Simulation summary

We ran HISS on a Si dangling bond (backed by two Si and one O) with added OH near the interface of Al2O3 on Si(001) (0.6 Å into the Si from interface 2, the lower (001) face of Si against Al2O3) (remark: one site in one model; the site was built around H, so may be tight; a lower structure may be missing; the passivant also bonds to other atoms; not checked against measurements) and found that its binding energy (positive if bound) relative to a free OH radical (charge 0 before and after) is 5.19 eV, its binding energy (positive if bound) relative to a free OH radical (Fermi level at the VBM of Si) is 4.79 eV, its binding energy (positive if bound) relative to a free OH radical (Fermi level at mid-gap of Si) is 5.19 eV and its binding energy (positive if bound) relative to a free OH radical (Fermi level at the CBM of Si) is 4.56 eV.

We ran HISS on a Si dangling bond (backed by two Ge and one O) with added OH near the interface of HfO2/SiO2 on Si0.75Ge0.25(001) strained to Si (0.4 Å into the Si0.75Ge0.25 from interface 4, the lower (001) face of Si0.75Ge0.25 against SiO2) (remark: one site in one model; the site was built around H, so may be tight; a lower structure may be missing; not checked against measurements) and found that its binding energy (positive if bound) relative to a free OH radical (charge 0 before and after) is 5.29 eV, its binding energy (positive if bound) relative to a free OH radical (Fermi level at the VBM of Si0.75Ge0.25) is 5.22 eV, its binding energy (positive if bound) relative to a free OH radical (Fermi level at mid-gap of Si0.75Ge0.25) is 5.29 eV and its binding energy (positive if bound) relative to a free OH radical (Fermi level at the CBM of Si0.75Ge0.25) is 5.16 eV.